DFT results

Compound & System & Functional & Remark & Result \\
\hline
a free-standing (112) film of 8 cation layers cut from tetragonal (P42/nmc) Hf0.5Zr0.5O2 & indexed on a 3.6 × 3.6 × 5.2 Å cell, Hf and Zr in alternate planes, with 4 H2O taken up on each face per 37 Å² cell & r2SCAN+rVV10 & this method missed its lab check; it may have no barrier to the lower form; only metastable & surface formation energy (mean of both faces, relative to the crystal and free H2O at 0 K) -0.63 J m⁻² \\
freestanding (110)-oriented tetragonal HfO2 (P42/nmc) thin film with a thickness of 12 cation layers & indexing cell: 3.6 × 3.6 × 5.2 Å, adsorbates: none & one-shot HSE06 on r2SCAN+rVV10 orbitals and geometries & not checked against measurements; it may have no barrier to the lower form; only metastable & surface formation energy (mean of both faces) 1.58 J m⁻²; energy with respect to the bulk monoclinic (P21/c) phase 368.6 meV per cation \\
a free-standing (111) film of 8 cation layers cut from monoclinic (P21/c) ZrO2 & in-plane lattice relaxed, with areas as cut, bare & r2SCAN on r2SCAN+rVV10 geometries & not checked against measurements & surface formation energy (mean of both faces) 1.31 J m⁻²; energy with respect to the bulk monoclinic (P21/c) phase 253.2 meV per cation; absolute electrostatic potential energy difference between the vacuum regions on either side of the slab 0.00 eV \\